First-principles data

compound, space group, functional, remark, total magnetic moment per atom [μ_B/atom]
orthorhombic BaVS₃ (barium vanadium sulfide), "Cmc2₁, No. 36", r2SCAN+rVV10, the magnetic order is undecided, 0.2
cubic PdGeSe, "F-43m, No. 216", r2SCAN+rVV10, -, 0.0
TlCu3O2, P-3m1, r2SCAN, -, 0.0
tetragonal Mn₄FeIr, "P4/mmm, No. 123", r2SCAN, -, 0.2
Sr2ScNbO6, P21/c, r2SCAN, -, 0.0
orthorhombic BaAgF₄, "Cmc2₁, No. 36", r2SCAN, -, 0.0
orthorhombic Fe₂VAl, "Cmcm, No. 63", r2SCAN, -, 0.0
orthorhombic CsCuThTe₃, "Cmcm, No. 63", r2SCAN+rVV10, -, 0.0